DFT results

Within r2SCAN meta-GGA, Cl5 Cs2 Ni1 [P4/mmm, tetragonal] is found to have a density of 3.20 g/cm³, an energy above competing phases of 13 meV/atom and a cohesive energy of 3.15 eV/atom.
In the lab, B2 Ca1 O4 (Pbcn) shows a density of 2.702 g/cm³ (I). B2 Ca1 O4 [Pbcn, orthorhombic] was studied in r2SCAN+rVV10, where its density equals 2.76 g/cm³, its energy above competing phases equals 26 meV/atom and its cohesive energy equals 6.69 eV/atom.
Fe4 Ge3 Mn1 [Pm, monoclinic] was studied in r2SCAN meta-GGA, where its density equals 7.88 g/cm³, its energy above competing phases equals 84 meV/atom, its cohesive energy equals 4.20 eV/atom and its states at Fermi level equals 0.40 per eV per atom.
Within r2SCAN meta-GGA, KZn4P3 [R-3m] is found to have a density of 4.11 g/cm³, an energy above competing phases of -8 meV/atom and a cohesive energy of 2.52 eV/atom.